Computed values

| Formula | Case | Functional | Remark | Molecular ΔE_ads (negative for binding) [eV] |
|---|---|---|---|---|
| a-SiO2 (4.1 OH/nm²) | tetrakis(dimethylamido)titanium adsorbed on a full inhibitor layer of acetic acid (bound by AcOH + OH* → C2H3O2* + H2O; 3.4 per nm²), less one molecule per cell,, 1.45 nm² cell | HSE06-D3(BJ)//r2SCAN+rVV10 | not checked against measurements; one patch of a glass that a learned potential made; the slab has a lower form | -0.86 |